First-principles data

r2SCAN+U predicts that Bi2NiPdO6 [P21/c] has a main component Vzz of the EFG tensor at Bi of 9.87 ×10²¹ V/m², an electric field gradient asymmetry η at the bismuth nucleus of 0.55, a size of the Bi NMR quadrupolar coupling CQ of 101 MHz, a highest Bi NQR frequency of 16.4 MHz, a main component Vzz of the EFG tensor at Ni of -1.31 ×10²¹ V/m² and an electric field gradient asymmetry η at the nickel nucleus of 0.81.

DFT-r2SCAN gives C2 Ge1 Mn4 Si1 [P-6m2, #187] a main component Vzz of the EFG tensor at Ge of -15.2 ×10²¹ V/m², an electric field gradient asymmetry η at the germanium nucleus of 0.00, a size of the Ge NMR quadrupolar coupling CQ of 72.2 MHz, a highest Ge NQR frequency of 12.0 MHz, a main component Vzz of the EFG tensor at Si of -6.01 ×10²¹ V/m² and an electric field gradient asymmetry η at the silicon nucleus of 0.00.

r2SCAN+rVV10 predicts that Mn1 Sc1 Se3 Tl1 [Cmcm, #63] has a main component Vzz of the EFG tensor at Tl of -3.24 ×10²¹ V/m², an electric field gradient asymmetry η at the thallium nucleus of 0.47, a main component Vzz of the EFG tensor at Mn of -3.42 ×10²¹ V/m², an electric field gradient asymmetry η at the manganese nucleus of 0.01, a size of the Mn NMR quadrupolar coupling CQ of 27.3 MHz and a highest Mn NQR frequency of 8.18 MHz.

DFT-r2SCAN predicts that Mg3Ir4Si [I4/mmm] has a main component Vzz of the EFG tensor at Si of 0.17 ×10²¹ V/m² and an electric field gradient asymmetry η at the silicon nucleus of 0.00.

r2SCAN+rVV10 predicts that BaAu2SiTe4 [I-42m] has a main component Vzz of the EFG tensor at Ba of -0.08 ×10²¹ V/m², an electric field gradient asymmetry η at the barium nucleus of 0.00, a size of the Ba NMR quadrupolar coupling CQ of 0.479 MHz, a highest Ba NQR frequency of 0.240 MHz, a main component Vzz of the EFG tensor at Si of 0.90 ×10²¹ V/m² and an electric field gradient asymmetry η at the silicon nucleus of 0.00.

DFT-r2SCAN predicts that Ge3 Nd1 Ni1 [Cmmm, #65] has a main component Vzz of the EFG tensor at Ni of -4.01 ×10²¹ V/m², an electric field gradient asymmetry η at the nickel nucleus of 0.05, a size of the Ni NMR quadrupolar coupling CQ of 15.7 MHz and a highest Ni NQR frequency of 7.85 MHz.

DFT-r2SCAN gives Cd1 F6 Tl4 [R-3c, #167] a main component Vzz of the EFG tensor at Cd of 0.186 ×10²¹ V/m², an electric field gradient asymmetry η at the cadmium nucleus of 0.00, a main component Vzz of the EFG tensor at F of 3.85 ×10²¹ V/m² and an electric field gradient asymmetry η at the fluorine nucleus of 0.25.

r2SCAN+U gives Cr1 Ni3 O16 P4 [Pm, #6] a main component Vzz of the EFG tensor at Cr of -10.0 ×10²¹ V/m², an electric field gradient asymmetry η at the chromium nucleus of 0.90, a size of the Cr NMR quadrupolar coupling CQ of 36.3 MHz and a highest Cr NQR frequency of 20.4 MHz.

r2SCAN+U predicts that Ba2 O4 V1 [I4/mmm, #139] has a main component Vzz of the EFG tensor at Ba of -1.68 ×10²¹ V/m², an electric field gradient asymmetry η at the barium nucleus of 0.00, a size of the Ba NMR quadrupolar coupling CQ of 9.60 MHz, a highest Ba NQR frequency of 4.80 MHz, a main component Vzz of the EFG tensor at V of 1.22 ×10²¹ V/m² and an electric field gradient asymmetry η at the vanadium nucleus of 0.00.

r2SCAN+rVV10 gives Br2 Te5 [C2/c, #15] a main component Vzz of the EFG tensor at Br of -20.9 ×10²¹ V/m², an electric field gradient asymmetry η at the bromine nucleus of 0.66, a size of the Br NMR quadrupolar coupling CQ of 156 MHz and a highest Br NQR frequency of 83.5 MHz.

r2SCAN+rVV10 gives Hf(SO4)2·4H2O [Fddd, #70] a main component Vzz of the EFG tensor at Hf of 14.9 ×10²¹ V/m², an electric field gradient asymmetry η at the hafnium nucleus of 0.68, a size of the Hf NMR quadrupolar coupling CQ of 1214 MHz, a highest Hf NQR frequency of 247 MHz, a main component Vzz of the EFG tensor at S of -1.64 ×10²¹ V/m² and an electric field gradient asymmetry η at the sulfur nucleus of 0.37.

DFT-r2SCAN gives Ac3 Mg2 O9 V1 [P-3m1, #164] a main component Vzz of the EFG tensor at Mg of 0.121 ×10²¹ V/m², an electric field gradient asymmetry η at the magnesium nucleus of 0.00, a size of the Mg NMR quadrupolar coupling CQ of 0.581 MHz, a highest Mg NQR frequency of 0.174 MHz, a main component Vzz of the EFG tensor at V of 0.50 ×10²¹ V/m² and an electric field gradient asymmetry η at the vanadium nucleus of 0.00.

DFT-r2SCAN predicts that AgIn(SeO4)2 [R-3] has a main component Vzz of the EFG tensor at Ag of 1.68 ×10²¹ V/m², an electric field gradient asymmetry η at the silver nucleus of 0.00, a main component Vzz of the EFG tensor at In of -2.30 ×10²¹ V/m², an electric field gradient asymmetry η at the indium nucleus of 0.00, a size of the In NMR quadrupolar coupling CQ of 42.9 MHz and a highest In NQR frequency of 7.15 MHz.

DFT-r2SCAN predicts that Cl1 F2 Li1 Pb1 [Cmcm, #63] has a main component Vzz of the EFG tensor at Li of 0.33 ×10²¹ V/m², an electric field gradient asymmetry η at the lithium nucleus of 0.06, a size of the Li NMR quadrupolar coupling CQ of 0.317 MHz, a highest Li NQR frequency of 0.159 MHz, a main component Vzz of the EFG tensor at Pb of -2.11 ×10²¹ V/m² and an electric field gradient asymmetry η at the lead nucleus of 0.70.

DFT-r2SCAN gives P1 Te1 Zr2 [R3m, #160] a main component Vzz of the EFG tensor at P of 0.22 ×10²¹ V/m², an electric field gradient asymmetry η at the phosphorus nucleus of 0.00, a main component Vzz of the EFG tensor at Te of 6.89 ×10²¹ V/m² and an electric field gradient asymmetry η at the tellurium nucleus of 0.00.

DFT-r2SCAN gives Cu4 Ni4 Zn1 [I4/mmm, #139] a main component Vzz of the EFG tensor at Cu of 1.31 ×10²¹ V/m², an electric field gradient asymmetry η at the copper nucleus of 0.87, a size of the Cu NMR quadrupolar coupling CQ of 6.94 MHz, a highest Cu NQR frequency of 3.88 MHz, a main component Vzz of the EFG tensor at Zn of 1.35 ×10²¹ V/m² and an electric field gradient asymmetry η at the zinc nucleus of 0.00.

DFT-r2SCAN gives Hf3 O8 Sr2 [C2/m, #12] a main component Vzz of the EFG tensor at Sr of -4.96 ×10²¹ V/m², an electric field gradient asymmetry η at the strontium nucleus of 0.12, a size of the Sr NMR quadrupolar coupling CQ of 36.6 MHz and a highest Sr NQR frequency of 6.09 MHz.

r2SCAN+rVV10 gives La8Ge3PTe4 [R-3m] a main component Vzz of the EFG tensor at Ge of 1.24 ×10²¹ V/m², an electric field gradient asymmetry η at the germanium nucleus of 0.26, a size of the Ge NMR quadrupolar coupling CQ of 5.87 MHz, a highest Ge NQR frequency of 0.973 MHz, a main component Vzz of the EFG tensor at P of 0.58 ×10²¹ V/m² and an electric field gradient asymmetry η at the phosphorus nucleus of 0.00.

DFT-r2SCAN gives TmRu2Ge2 [I4/mmm] a main component Vzz of the EFG tensor at Ru of 4.51 ×10²¹ V/m², an electric field gradient asymmetry η at the ruthenium nucleus of 0.00, a size of the Ru NMR quadrupolar coupling CQ of 50.1 MHz, a highest Ru NQR frequency of 15.0 MHz, a main component Vzz of the EFG tensor at Ge of 6.11 ×10²¹ V/m² and an electric field gradient asymmetry η at the germanium nucleus of 0.00.

r2SCAN+U gives Ir1 Mn1 O6 Pt1 [P-31c, #163] a main component Vzz of the EFG tensor at Mn of 1.39 ×10²¹ V/m², an electric field gradient asymmetry η at the manganese nucleus of 0.00, a size of the Mn NMR quadrupolar coupling CQ of 11.1 MHz, a highest Mn NQR frequency of 3.33 MHz, a main component Vzz of the EFG tensor at O of -10.2 ×10²¹ V/m² and an electric field gradient asymmetry η at the oxygen nucleus of 0.39.

DFT-r2SCAN predicts that Pd2 Pt1 Ti1 [P4/mmm, #123] has a main component Vzz of the EFG tensor at Ti of 1.06 ×10²¹ V/m², an electric field gradient asymmetry η at the titanium nucleus of 0.00, a size of the Ti NMR quadrupolar coupling CQ of 6.31 MHz, a highest Ti NQR frequency of 1.35 MHz, a main component Vzz of the EFG tensor at Pd of -7.07 ×10²¹ V/m² and an electric field gradient asymmetry η at the palladium nucleus of 0.23.

DFT-r2SCAN predicts that Co1 Ga4 Rh2 [R-3m, #166] has a main component Vzz of the EFG tensor at Co of -0.73 ×10²¹ V/m², an electric field gradient asymmetry η at the cobalt nucleus of 0.60, a size of the Co NMR quadrupolar coupling CQ of 7.41 MHz and a highest Co NQR frequency of 1.53 MHz.

DFT-r2SCAN predicts that Pd8 Se1 Zn2 [P4/mmm, #123] has a main component Vzz of the EFG tensor at Zn of -0.08 ×10²¹ V/m², an electric field gradient asymmetry η at the zinc nucleus of 0.00, a size of the Zn NMR quadrupolar coupling CQ of 0.229 MHz, a highest Zn NQR frequency of 0.069 MHz, a main component Vzz of the EFG tensor at Se of -1.21 ×10²¹ V/m² and an electric field gradient asymmetry η at the selenium nucleus of 0.00.

DFT-r2SCAN predicts that N4 Ti3 V1 [Pm-3m, #221] has a main component Vzz of the EFG tensor at Ti of -0.87 ×10²¹ V/m², an electric field gradient asymmetry η at the titanium nucleus of 0.00, a size of the Ti NMR quadrupolar coupling CQ of 5.18 MHz, a highest Ti NQR frequency of 1.11 MHz and a main component Vzz of the EFG tensor at V of 0.00 ×10²¹ V/m².